r2SCAN ΔSCF gives a Zn atom (neighbours O at 1.89, 1.94 and 2.07 Å; H at 1.66 Å; nearest metal Zn at 2.73 Å; 1.66 Å from the defect) at an O vacancy holding one H (charge +1; as H on metal; the missing O was bonded to 4 Zn; nearest metals Zn at 1.9 Å, Zn at 2.0 Å, Zn at 2.0 Å, Zn at 2.4 Å and Zn at 3.1 Å) in amorphous oxide of Ga and Zn in the atomic ratio 1:5 (remark: not checked against measurements; a learned potential made the glass; without the cell's charged background, about 0.2 eV higher per unit of positive charge) a Zn 2p chemical shift in binding energy, referenced to the average of all Zn sites in the defect-free film of 0.35 eV.
PBEsol ΔSCF on r2SCAN+rVV10 geometries predicts that a C atom (in C8H23HfN4; bonded to 3 H and N; one of 7 alike) of reacted Hf(NMe2)4 (split into C8H23HfN4 (on C) and H (on C)) on unpassivated diamond (100) 2×1 with symmetric dimers (adsorbed at a surface density of 0.99 × 10¹⁴ per cm²) (remark: its lab check passed, but had no case like this; other products may be lower) has a C 1s BE (vs. E_vac of the adsorbate-free surface, one-point calibration to experiment) of 291.04 eV and a carbon 1s core-electron binding energy shift (ΔCEBE) from the same level in the substrate of -0.02 eV.
rev-vdW-DF2 gives the reaction HCN* → CH* + N* on Si-terminated NbSi2(10-12) precovered with 3.9 Si per nm² (1.53 nm² cell) (remark: this method missed its lab check on clean surfaces' barriers; the search may have missed a lower arrangement of the layer; the clean surface was searched harder than the layer) a transition-state energy relative to that on the clean surface, both referenced to the gas phase of 0.79 eV.
r2SCAN-D4/SMD//B3LYP-D4 predicts that the aqueous cleavage of the Si-O bond of Si(OH)3-OH by HF2⁻ (2 further explicit waters, etchant at 1 mol/L, associative path) (remark: this method missed its lab check) has a G_rel of the reactant complex (RC) at 25 °C, with the infinitely separated reactants set to zero of -3.1 kJ mol⁻¹, a ΔG‡(TS1) vs. separated reactants (Si–F formation, 25 °C) of 43.5 kJ mol⁻¹, a ΔG(separated reactants → intermediate adduct) at 25 °C of 22.1 kJ mol⁻¹, a ΔG‡ of the second TS (Si–O scission with H transfer, 25 °C) measured from the separated reactants of 36.0 kJ mol⁻¹ and a ΔG(separated reactants → product complex) at 25 °C of -13.9 kJ mol⁻¹.